Simulation summary

- glassy SiO2 of low density, reaction Si-O + HCl → Si-Cl + H-O of one molecule with one Si-O bond, for one 1.64 Å Si–O bond selected for low product energy, attacked Si coordinated by 4 O, leaving O by 2 Si, Si–O–Si angle 134°: r2SCAN on r2SCAN+rVV10 geometries (remark: barely checked against measurements; the glass is a bond-switching model; probably about 0.2 eV too low, to judge by coupled cluster on molecules) E(TS) − E(free molecule) − E(empty glass) 1.14 eV, activation energy Ea from the lowest-energy pre-reaction state at the bond 1.27 eV